Computed values

According to DFT-LDA, LiAsO2 (space group R-3m) has a hole eff. mass (directional harmonic avg.) of 0.923 m_0. According to DFT (PBEsol), tetragonal Pt$_{2}$NBr (space group P$\bar{4}$m2) has a heat of formation of 0.4 eV per atom. At the DFT (PBEsol) level, LiCuIn2Te4 (space group I-4) (+3% biaxial strain in the (001) plane) shows an a-axis lattice constant of 6.441 Å, a c-axis length of 12.15 Å, a density of 5.338 g/cm3, an average nearest-neighbor distance of 2.660 Å, a shortest bond length from Te to its first coordination sphere of 2.580 Å and a maximum distance from Te to its first-shell neighbors of 2.835 Å. According to r2SCAN meta-GGA, tetragonal ordered EuS$_{0.5}$Te$_{0.5}$ (space group P4/mmm) has an average v$_{F}$ of 1.385 10⁵ m/s and a largest local magnetic moment (spin contribution) of 6.864 Bohr magnetons. At the r2SCAN+D3(BJ) level, monoclinic AlB$_{3}$N$_{4}$ (space group C2/m) (at 2 GPa) shows a volume per atom of 9 Å³ per atom. According to SevenNet-l3i5 (machine-learned potential), orthorhombic GaHgO$_{2}$ (space group Cmmm) has a heat of formation of -1.1 eV per atom. According to DFT-LDA, tetragonal ordered InP$_{0.5}$Sb$_{0.5}$ (space group P$\bar{4}$m2) (+2.4% shear strain between [100] and [001]) (remark: without LO-TO splitting) has a highest Γ-point phonon frequency of 288 cm⁻¹. According to rev-vdW-DF2, rhombohedral TiNiCl$_{6}$ (space group R3) (-1.5% biaxial strain in the (0001) plane) has a net magnetization of 0.2 μB/atom. According to DFT-LDA, monoclinic ordered ZnS$_{0.5}$Se$_{0.5}$ (space group Cm) has an effective mass of electrons of 0.13 m_0. At the DFT (PBEsol) level, cubic TlCsF$_{3}$ (space group Fm$\bar{3}$m) shows a volume per atom of 22 Å³ per atom. According to WC, Ga5PAs4 (space group I-4) (remark: without LO-TO splitting) has a highest Γ-point phonon frequency of 355 cm⁻¹. According to DFT (PBEsol), CaAgO2 (space group Cmme) (-2.4% uniaxial strain along [001]) has a maximum distance from Ag to its first-shell neighbors of 2.269 Å and a mean strain normal to the load axis of 0.635 %. According to DFT (PBEsol), wurtzite SiC (started as wurtzite) (remark: doubtful: it includes the strain energy of another functional's geometry) has an energy relative to the P63mc (form 1) phase of 3.23 meV/atom. According to rSCAN, TaSi4C5 (space group Imm2) has a mean density of states in a window of roughly ±0.2 eV centred on E$_{F}$ of 0.180 states/eV per atom. According to GFN1-xTB (tight binding), trigonal In$_{5}$GaN$_{6}$ (space group P3m1) has a volume per atom of 17 Å³ per atom. At the DFT-LDA level, tetragonal RuNi (space group P4/mmm) shows a lowest ω$_{opt}$(Γ) (< 0 if imaginary) of 189.3 cm⁻¹. According to rigid-ion Morse (force field), tetragonal TiSnCa$_{2}$O$_{6}$ (space group P4/mmm) has an incompressibility of 167 GPa. At the r2SCAN meta-GGA level, tetragonal GaCuRe$_{2}$ (space group P4/mmm) shows a volume per atom of 14 Å³ per atom. According to DFT (PBE), Ba2TiSnO6 (space group Fm-3m) has an effective mass of electrons of 0.47 m_0. According to PET-OMAD-S (machine-learned potential), VTi3Si2Ge2 (space group Pm) has a volume per atom of 15 Å³ per atom. According to DFT (PBE), orthorhombic MgSnCd$_{2}$O$_{4}$ (space group Pmm2) (+1.6% biaxial strain in the (001) plane) has a maximum distance from Sn to its first-shell neighbors of 2.274 Å and an ε$_{zz}$ (z normal to the (001) plane) of -2.630 %. At the HSEsol level, orthorhombic ZnCdSiO$_{4}$ (space group Pmma) shows a calculated electronic band gap of 2.6 eV. At the SevenNet-0+D3(BJ) (machine-learned potential) level, orthorhombic BC$_{2}$N (space group Pmm2) (-1.5% biaxial strain in the (100) plane) (remark: without LO-TO splitting) shows a highest Γ-point phonon frequency of 1158 cm⁻¹. According to DFT-LDA, Ge5Si3 (space group R3m) (-1.5% biaxial strain in the (0001) plane) has an a-axis lattice constant of 3.858 Å, a c-axis length of 77.16 Å, a density of 4.481 g/cm3, an average nearest-neighbor distance of 2.371 Å, a shortest bond length from Si to its first coordination sphere of 2.348 Å and a maximum distance from Si to its first-shell neighbors of 2.382 Å.